Computed values

crystal	case	method	remark	scatter (1σ) of the core-level O 1s binding-energy shift (over 35 sites) [eV]
a-In–Ga–Zn–O with cation ratio In:Ga:Zn = 1:1:2	O atom (of those within 4 Å) whose 1s level changes most at an O vacancy (charge +2)	HSE06 ΔSCF on r2SCAN geometries	not checked against measurements; a learned potential made the glass; some sites aren't minima in HSE06; most sites include a lasting rearrangement of the glass	0.49